Calculated properties

PBEsol ΔSCF on r2SCAN+rVV10 geometries predicts that a surface O atom (bonded to 2 Al, and to Al of the adsorbate; level with the adsorbate-free surface's top heavy atom) beside the adsorbed product of the step O-AlCl2* + H2O → O-AlCl(OH)* + HCl (earlier: AlCl3 monomer binds at O-H and loses Cl as HCl) on hydroxylated α-Al₂O₃(0001) (15.3 bridging OH/nm²) (surface concentration Γ = 0.73 nm⁻²) (remark: its lab check passed, but had no case like this; the product may have lower forms) has a core-level O 1s binding energy (from the vacuum level of the adsorbate-free surface, calibrated to one measured line) of 534.15 eV and a core-level O 1s binding-energy shift (relative to the substrate's own line) of -0.19 eV.